formula & space group & case & method & result \\
\hline
cubic PbZrO$_{3}$ & - & - & evGW0@r2SCAN & calculated minimum direct band gap 3.084 eV; median energy of optical transitions 6.585 eV \\
Cr3CoAl4 & P4/mmm & - & r2SCAN & magnetization M 1.15 Bohr magnetons per atom \\
Fe$_{4}$O$_{5}$ & I4/m & - & r2SCAN & calculated band-gap energy 0.00 eV \\
CuIn$_{8}$ & I4/mmm & external pressure of 2 GPa & PBEsol & mean density of states in a window of roughly ±0.2 eV centred on E$_{F}$ 0.402 states/eV per atom \\
SrTa$_{2}$As$_{2}$O$_{11}$ & Cm & keeping the SrTa$_{2}$V$_{2}$O$_{11}$ lattice & PBEsol & calculated band-gap energy 2.56 eV \\
ZrCoCu$_{4}$ & F$\bar{4}$3m & - & PBEsol+DMFT & highest long-lived on-site d-electron moment in the paramagnetic (PM) phase 0.741 Bohr magnetons; largest instantaneous d-shell moment m$_{inst}$ 1.561 Bohr magnetons; ratio of the quasiparticle effective mass to the band mass 1.579 \\
InAlTe2 & I4/mcm & - & TASK & calculated minimum direct band gap 0.713 eV \\
Sc$_{3}$SnN$_{2}$ & P6$_{3}$/mmc & external pressure of 6 GPa & TPSS & mean density of states in a window of roughly ±0.4 eV centred on E$_{F}$ 0.239 states/eV per atom \\
NaAg2LaP2 & P-3m1 & - & PBEsol & formation enthalpy -0.66 eV per atom \\
Zr$_{2}$C & P$\bar{3}$m1 & - & r2SCAN & V/N 17.5 Å³ per atom \\
GdScCu$_{4}$ & Pmna & - & PBEsol & formation enthalpy -0.21 eV per atom \\
Cu$_{6}$Sn$_{5}$ & C2/c & - & SG4 & mean density of states in a window of roughly ±0.4 eV centred on E$_{F}$ 0.327 states/eV per atom \\
LaIr$_{2}$Ga$_{2}$ & I4/mmm & - & SOGGA & V/N 18.1 Å³ per atom \\
Cu2InAlS2TeSe & P1 & - & TPSSh & calculated minimum direct band gap 1.346 eV \\
Cr3Ir & Pm-3n & at 15 GPa & optB88-vdW & mean density of states in a window of roughly ±0.2 eV centred on E$_{F}$ 1.405 states/eV per atom \\
Hf$_{2}$Mo$_{3}$N$_{4}$ & P$\bar{3}$m1 & - & PBEsol & calculated band-gap energy 0.00 eV \\
SrPbGe$_{2}$O$_{6}$ & Fm$\bar{3}$m & ε_[111] = +1.5%, uniaxial & LDA & V/N 11.1 Å³ per atom \\
Ba$_{2}$VInAl$_{2}$S$_{8}$ & P$\bar{4}$2m & - & r2SCAN & formation enthalpy -1.58 eV per atom \\
FeWP$_{2}$ & P$\bar{6}$m2 & - & MACE-MPA-0 (machine-learned potential) & G$_{VRH}$ 110.7 GPa; aggregate Young's modulus Y (VRH) 288.2 GPa; ω$_{max}$(Γ) of the simulation cell 402.1 cm^-1; energy relative to the P63/mmc ordering 13.35 meV/atom; Poisson's ratio from the Hill-averaged bulk and shear moduli 0.302; polycrystalline longitudinal sound velocity 6.340 km/s \\
Mo$_{3}$VSe$_{4}$Te$_{4}$ & Pm & ε_[010] = -4.5%, uniaxial & r2SCAN+rVV10 & cell length a 6.000 Å; b 3.278 Å; lattice constant c 13.90 Å; crystallographic density D$_{x}$ 7.081 g/cm3; mean NN distance 2.565 Å; minimum distance from Te to its nearest neighbors 2.689 Å \\
Pt3PdSe8 & R-3m & +5.4% shear strain between [11-20] and [0001] & HSE06+D3(BJ) & calculated band-gap energy 0.00 eV \\
Nb$_{2}$VCr & P4/mmm & - & WC & mean density of states in a window of roughly ±0.2 eV centred on E$_{F}$ 1.379 states/eV per atom; average electron speed at the Fermi level 4.016 10⁵ m/s \\
Ni5FeCo4 & P4/mmm & - & LDA & magnetization M 1.25 Bohr magnetons per atom \\
Mg3HfTi2Ag6 & Cmmm & on the lattice of Mg3HfTi2Pd6 & r2SCAN & mean NN distance 2.749 Å; Ag-site bond distance averaged over the first neighbor shell 2.941 Å \\